Q: What does hybrid DFT (HSE06) give for hexagonal CdTe (uniaxial [0001] strain of -0.5%)?
A: The lowest optical phonon frequency at Γ (imaginary shown as negative) is 29.95 cm^-1.

Task: estimate the PET-OMAD-S+D3(BJ) (machine-learned potential) result for Zn2CdSe2Te in Cmc21, orthorhombic.
Answer: lowest optical phonon frequency at Γ (imaginary shown as negative) 34.59 cm^-1, average lattice thermal conductivity at room temperature 4.407 W/(m K) and isotropic average of the lattice thermal conductivity tensor at room temperature in the absence of isotopic disorder 4.491 W/(m K)

Task: estimate the DFT (r2SCAN) result for Mg4IrCu in I422 (at 10 GPa).
Answer: lowest optical phonon frequency at Γ (imaginary shown as negative) 124.0 cm^-1

Task: estimate the BLYP result for B2 NiMn in Pm-3m (+4.5% uniaxial strain along [001], other dimensions held).
Answer: lowest optical phonon frequency at Γ (imaginary shown as negative) 186.4 cm^-1

Task: estimate the DFT-PBEsol result for SnIn2ZnO6 in R3, rhombohedral (uniaxial [0001] strain of -1.2%).
Answer: lowest optical phonon frequency at Γ (imaginary shown as negative) 113.1 cm^-1

Task: estimate the DFT-PBEsol result for Ga6ScY2 in P6/mmm, hexagonal.
Answer: lowest optical phonon frequency at Γ (imaginary shown as negative) 25.99 cm^-1

Task: estimate the hybrid DFT (HSE06) result for VPtGa in P63/mmc (remark: not the ground state; doubtful).
Answer: lowest optical phonon frequency at Γ (imaginary shown as negative) 74.49 cm^-1

Task: estimate the DFT-PBEsol result for InTa3 in P4/mmm, tetragonal.
Answer: lowest optical phonon frequency at Γ (imaginary shown as negative) 110.4 cm^-1, ρab (phonon-limited, 300 K) 22.25 micro-ohm cm, ρph(300 K) along c 42.97 micro-ohm cm, e-ph coupling constant 0.304 and electronic MFP λe (T = 300 K) 6.554 nm

Task: estimate the r2SCAN+D3(BJ) result for Hf2ZrSeTe5 in P3m1 (at 8 GPa).
Answer: lowest optical phonon frequency at Γ (imaginary shown as negative) 32.95 cm^-1

Task: estimate the DFT (r2SCAN) result for ilmenite-type ZnGeO3.
Answer: lowest optical phonon frequency at Γ (imaginary shown as negative) 132.4 cm^-1, average high-frequency dielectric constant 4.009, isotropically averaged refractive index n(λ → ∞) 2.002 and extraordinary minus ordinary refractive index -0.043

Task: estimate the hybrid DFT (HSE06) result for Ga2PdPtTi2 in P-6m2, hexagonal (under 16 GPa).
Answer: lowest optical phonon frequency at Γ (imaginary shown as negative) 52.75 cm^-1

Task: estimate the DFT (r2SCAN) result for GaB4As3PSb in P1, triclinic (uniaxial [100] strain of -0.8%).
Answer: lowest optical phonon frequency at Γ (imaginary shown as negative) 150.6 cm^-1, average high-frequency dielectric constant 10.51 and isotropically averaged refractive index n(λ → ∞) 3.242

Task: estimate the DFT-PBEsol result for MgPb6Se7 in I4/mmm, tetragonal.
Answer: lowest optical phonon frequency at Γ (imaginary shown as negative) -82.94 cm^-1

Q: What does rVV10 give for PdPtSe4 in P21/c, monoclinic ((001) biaxial strain, ε = +4.5%)?
A: The lowest optical phonon frequency at Γ (imaginary shown as negative) is 33.44 cm^-1.

Q: What does DFT-PBEsol give for KNaMg2Ge4O10F2 in C2/m (on the lattice of KNaMg2Si4O10F2)?
A: The lowest optical phonon frequency at Γ (imaginary shown as negative) is 68.10 cm^-1.

Task: estimate the r2SCAN+D3(BJ) result for BiTeF in P3m1, trigonal.
Answer: lowest optical phonon frequency at Γ (imaginary shown as negative) 73.86 cm^-1

Q: What does DFT (r2SCAN) give for TiCu2Ag2Te4 in I-42m, tetragonal ((001) biaxial strain, ε = -1.5%)?
A: The lowest optical phonon frequency at Γ (imaginary shown as negative) is 43.86 cm^-1.

Q: What does N12 give for SnGaAlMgAs4 in I-4, tetragonal?
A: The lowest optical phonon frequency at Γ (imaginary shown as negative) is 73.44 cm^-1.

Q: What does DFT (r2SCAN) give for NbScO4 in C2/m, monoclinic ((001) biaxial strain, ε = +2.4%)?
A: The lowest optical phonon frequency at Γ (imaginary shown as negative) is -58.92 cm^-1.

Task: estimate the hybrid DFT (HSE06) result for L21 AlRu2Nb (uniaxial [111] strain of +1%).
Answer: lowest optical phonon frequency at Γ (imaginary shown as negative) 203.9 cm^-1

Q: What does DFT (r2SCAN) give for FeSc3O in Pm-3m, cubic ((111) biaxial strain, ε = -1%)?
A: The lowest optical phonon frequency at Γ (imaginary shown as negative) is 123.3 cm^-1.

Task: estimate the DFT-PBEsol result for SnZnKRb in P21/m, monoclinic ((001) biaxial strain, ε = +2.4%).
Answer: lowest optical phonon frequency at Γ (imaginary shown as negative) 41.85 cm^-1

Q: What does DFT-PBEsol give for SnS2 in Fd-3m, cubic (uniaxial [001] strain of -3.6%)?
A: The lowest optical phonon frequency at Γ (imaginary shown as negative) is 55.04 cm^-1.

Task: estimate the hybrid DFT (HSE06) result for Heusler AlCo2Nb in Fm-3m, cubic ((001) biaxial strain, ε = -0.8%).
Answer: lowest optical phonon frequency at Γ (imaginary shown as negative) 215.1 cm^-1

Task: estimate the DFT-PBEsol result for YAgGe2S4 in P2/m.
Answer: lowest optical phonon frequency at Γ (imaginary shown as negative) -33.78 cm^-1

Q: What does DFT-PBEsol give for ZrTi4VN6 in P3m1?
A: The lowest optical phonon frequency at Γ (imaginary shown as negative) is 118.5 cm^-1.

Q: What does hybrid DFT (HSE06) give for GaZn2SrSi in I4mm, tetragonal (+2.4% uniaxial deformation along [100], cell otherwise fixed)?
A: The lowest optical phonon frequency at Γ (imaginary shown as negative) is 80.43 cm^-1.

Q: What does DFT (r2SCAN) give for Cd6S3Se2Te in R3m?
A: The lowest optical phonon frequency at Γ (imaginary shown as negative) is 19.96 cm^-1, the average lattice thermal conductivity at room temperature is 4.065 W/(m K), the κ_lat ⊥ c at room temperature is 4.547 W/(m K), the c-axis phonon thermal conductivity κph at room temperature is 3.101 W/(m K) and the isotropic average of the lattice thermal conductivity tensor at room temperature in the absence of isotopic disorder is 4.144 W/(m K).

Task: estimate the HISS result for antiperovskite InSc3N in Pm-3m, cubic.
Answer: lowest optical phonon frequency at Γ (imaginary shown as negative) 160.2 cm^-1

Q: What does EAM (force field) give for D022 Pt3Ta?
A: The lowest optical phonon frequency at Γ (imaginary shown as negative) is 81.51 cm^-1.

Task: estimate the DFT-PBEsol result for Hf2NSe in R3m, rhombohedral.
Answer: lowest optical phonon frequency at Γ (imaginary shown as negative) 115.8 cm^-1, ρab (phonon-limited, 300 K) 55.03 micro-ohm cm, ρph(300 K) along c 49.28 micro-ohm cm, e-ph coupling constant 1.489 and electronic MFP λe (T = 300 K) 2.200 nm

Q: What does optB88-vdW give for α-PbO in P4/nmm, tetragonal ((110) biaxial strain, ε = -1.5%)?
A: The lowest optical phonon frequency at Γ (imaginary shown as negative) is 82.19 cm^-1.